Calculated properties

crystal, space group, theory, shear elastic modulus [GPa], E-modulus [GPa]
tetragonal PbZrO4, "P-421m, no. 113", r²SCAN, 51, 136